Calculated properties

[r2SCAN+D3(BJ)-ATM] sanmartinite (zinc tungsten oxide), gallium incorporated on the tungsten sublattice, 25% Ga: total spin magnetic moment of the cell = 3 μB, maximum site-projected spin moment = 0.835 μB
[r2SCAN+D3(BJ)] Y₂H₂ClI₃ [P3m1], neutral vacancy on the yttrium sublattice (site 1 of 2), 32-atom cell (remark: doubtful: the moment doesn't fit the electron count, so bands are partly filled on this k-mesh): total spin magnetic moment of the cell = 2.556 μB, maximum site-projected spin moment = 0.245 μB
[r2SCAN+rVV10] Bi₂FeAlO₆ [R-3], cobalt incorporated on the iron sublattice, 1 in 4 (remark: not the ground state): total spin magnetic moment of the cell = 19 μB, maximum site-projected spin moment = 4.059 μB
[PBEsol] ordered Cd₀.₅Hg₀.₅Se₀.₂₅Te₀.₇₅ [Pm], manganese incorporated on the cadmium sublattice (next to 1 Se and 3 Te), 1 in 8 (remark: doubtful: the moment doesn't fit the electron count, so bands are partly filled on this k-mesh): total spin magnetic moment of the cell = 4.889 μB, maximum site-projected spin moment = 4.133 μB
[r²SCAN] Ta₂NbVO₁₀ [Amm2], neutral vacancy on the oxygen sublattice (site 4 of 6), 28-atom cell: total spin magnetic moment of the cell = 2 μB, maximum site-projected spin moment = 0.751 μB
[PBEsol] strontium tetrafluoroberyllate [P2₁/c], aluminum incorporated on the beryllium sublattice, 1 in 8: total spin magnetic moment of the cell = 1 μB, maximum site-projected spin moment = 0.093 μB
[r2SCAN+D3(BJ)] AgNCO [P2₁/m], beryllium incorporated on the nitrogen sublattice, 1 in 12: total spin magnetic moment of the cell = 1 μB, maximum site-projected spin moment = 0.083 μB
[TM] KLuO₂ [R-3m], neutral vacancy on the lutetium sublattice, 28-atom cell: total spin magnetic moment of the cell = 3.001 μB, maximum site-projected spin moment = 0.269 μB
[PBEsol] monoclinic nickel tungsten oxide, indium incorporated on the nickel sublattice, 1 in 4 (remark: not the ground state): total spin magnetic moment of the cell = 5 μB, maximum site-projected spin moment = 1.405 μB
[r²SCAN] Ca₂NI [P6₃/mmc], lanthanum incorporated on the calcium sublattice, 1 in 16 (remark: doubtful): total spin magnetic moment of the cell = 0.333 μB, maximum site-projected spin moment = 0.029 μB
[SOGGA11] ilmenite zinc tin trioxide, chromium incorporated on the tin sublattice, 1 in 8: total spin magnetic moment of the cell = 2 μB, maximum site-projected spin moment = 1.887 μB
[PBEsol+SOC] Rb₂RhCo₂S₄ [Fmmm], palladium incorporated on the cobalt sublattice, 1 in 8: total spin magnetic moment of the cell = 10.99 μB, maximum site-projected spin moment = 1.093 μB, maximum absolute local orbital moment = 0.121 μB